TiHf2O6 (P-31m) by PBEsol (remark: doubtful) -> me* 1.36 mₑ
NaAlBiH (No. 186) by vdW-DF-cx -> me* 0.06 mₑ
Be3CdS2Se2 (No. 160) by HSE06 -> me* 0.38 mₑ
MgY2SiO6 (No. 87) by WC -> me* 0.64 mₑ
ScInN2 (No. 10) by TASK -> me* 0.51 mₑ
SrLaZnNbO6 (No. 1) by LDA (remark: doubtful) -> me* 2.25 mₑ
SrPtH2 (R-3m) by r2SCAN -> me* 0.33 mₑ
MgOCl (No. 12) by r2SCAN+D3(BJ) (remark: doubtful) -> me* 0.77 mₑ
ScGaAl2O6 (No. 160) by N12 -> me* 0.49 mₑ
MgCdSSe (No. 156), at 6 GPa by AM05 -> me* 0.18 mₑ
Li2H4O2BrI (No. 25) by PBEsol -> me* 0.36 mₑ
CaCdPH (No. 166) by r2SCAN -> me* 0.49 mₑ
KLi2Sb (No. 160) by MVS -> me* 0.31 mₑ
BiInS3 (No. 36) by r2SCAN+D3(BJ)-ATM+SOC -> me* 0.51 mₑ
PtF2Br2 (No. 65) by TASK -> me* 0.77 mₑ
Sc2InAlGa2N6 (Pm) by r2SCAN+D3(BJ)-ATM -> me* 0.29 mₑ
RbKZnO2 (No. 107) by AK13 -> me* 1.20 mₑ
Ca3GeF2 (No. 63) by r2SCAN (remark: doubtful) -> me* 0.54 mₑ
Sc3SbS3 (Cm) by HSE06 -> me* 2.57 mₑ
GeSi13 (No. 160) by r2SCAN+rVV10 -> me* 0.26 mₑ
GeSn2Se6 (C2/m) by optB88-vdW (remark: doubtful: the gap is so narrow that the bands may be inverted) -> me* 0.34 mₑ
Sb2OSe2 (No. 12) by HSE06+D3(BJ) (remark: doubtful) -> me* 0.26 mₑ
CdZn4S2Te3 (No. 8) by SOGGA -> me* 0.10 mₑ
MgZrIrAl (No. 216) by SG4 -> me* 1.25 mₑ
CdZn3S3Se (No. 156) by optB88-vdW+U -> me* 0.16 mₑ
SnZn4S5 (No. 44) by r2SCAN -> me* 0.70 mₑ
Sr3La2O5Te (No. 123) by M11-L -> me* 0.48 mₑ
Al2SSe2 (I41md) by PBEsol -> me* 0.38 mₑ
KAl2NbO6 (No. 146) by r2SCAN+D3(BJ) -> me* 2.04 mₑ
YGaCO (No. 166) by HSE12 -> me* 0.51 mₑ
Pb3S2Se (I4/mmm) by WC -> me* 0.13 mₑ
Y2TeSeF2 (No. 12) by r2SCAN+D3(BJ)-ATM (remark: doubtful) -> me* 0.50 mₑ